First-principles data

r2SCAN+rVV10 predicts that amorphous Hf51Ti27Al22 oxide (remark: a learned potential made the glass) has a density of 6.829 g/cm³, a Young's modulus of 140.176 GPa, a mean coordination of the cations of 5.801, a mean bond length of 2.011 Å and a formation energy of -3.495 eV/atom.